| crystal | symmetry | system | method | energy ħω of the lower of the two Br modes transverse to the diffusion path (frozen lattice) [meV] | vibrational quantum of Br for the higher of two modes orthogonal to the reaction coordinate (rigid host) [meV] |
|---|---|---|---|---|---|
| Al₃Sc | Pm3̄m | Brᵢ migration, at rest Br takes a site of Al and pushes that atom out, at the highest saddle for diffusion in three dimensions, Br next to 3 Al and 2 Sc, host Al displaced off the lattice sites | DFT-r2SCAN | 27 | 31 |